With RPBE//rev-vdW-DF2, we obtain for EtCp* + O* → cyclo[C(CH$_{2}$CH$_{2}$)CHCHCHCH]* + OH* on Ru(10-11) an activation energy relative to the separately adsorbed reactants of 1.69 eV.
Calculations on the reaction cyclo[CCH(O)CHCHCHCH]* + O* → cyclo[CCH(O)CCHCHCH]* + OH* on Mo(111) with r2SCAN+rVV10//rev-vdW-DF2 (remark: the same calculation in rev-vdW-DF2 missed its lab check) yield an activation energy relative to the separately adsorbed reactants of 1.66 eV.
With RPBE//rev-vdW-DF2, we obtain for the surface reaction Zn(C$_{2}$H$_{5}$)(ads) + RhF$_{6}$(ads) → Zn(C$_{2}$H$_{5}$)F(ads) + RhF$_{5}$(ads) on Rh(111) (remark: the saddle is only one stage's, and another may be higher; DFT didn't follow the whole path) an activation energy relative to the separately adsorbed reactants of 0.22 eV.
Calculations on the reaction HCOOH* + F* → HCOO* + HF* on the Ir(111) surface with r2SCAN+rVV10//rev-vdW-DF2 (remark: the same calculation in rev-vdW-DF2 missed its lab check; a lower minimum lies just before the saddle; the top lies below the separated reactants or products) yield an activation energy relative to the separately adsorbed reactants of -0.26 eV.